DFT results

Nb6BiTe (Pm-3) / revTPSS / magnetic moment 0.00 μ_B/atom